Computed values

Compound & Space group & Functional & Result \\
\hline
LaRb$_{3}$Br$_{6}$ & No. 12 & SevenNet-0 (machine-learned potential) & V/N 44.3 Å³/atom \\
VSi2C3 & P3m1 & PET-OMat-S (machine-learned potential) & Hill shear modulus 103.4 GPa; aggregate Young's modulus Y (VRH) 264.0 GPa; stiffness matrix element C11 385.0 GPa; stiffness matrix element C12 106.4 GPa; stiffness matrix element C13 96.57 GPa; stiffness matrix element C33 406.8 GPa \\
V2MnFeRu4 & I4/mmm & GGA-PBEsol & mean density of states in a window of roughly ±0.2 eV centred on E$_{F}$ 0.987 states/eV per atom; DOS spin polarization near E$_{F}$ -24.66 %; Hill shear modulus 104.2 GPa; aggregate Young's modulus Y (VRH) 275.3 GPa; stiffness matrix element C11 349.1 GPa; stiffness matrix element C12 181.9 GPa \\
TaW2Ti & Imm2 & optPBE-vdW & mean density of states in a window of roughly ±0.2 eV centred on E$_{F}$ 0.952 states/eV per atom; mean magnitude of the group velocity on the Fermi surface 4.082 10⁵ m/s \\